DFT results

formula & system & functional & remark & result \\
\hline
bare Ru(0001) & full inhibitor layer of HCOOH (bound by HCOOH → CHO2* + ½ H2), 1.57 nm² cell, 7.6 molecules per nm² & r2SCAN+rVV10 & this method missed its lab check on layers' densities and losses & layer-averaged reaction energy per molecule -1.63 eV; ΔE for re-adding the most weakly bound molecule to the layer -1.35 eV \\
GaF2⁻ + NH2⁺ ion-pair channel of gas-phase GaF2(NH2) under electron impact & - & r2SCAN-D4//ωB97X-D3(BJ) & not checked against measurements & thermodynamic threshold energy at 0 K 11.80 eV \\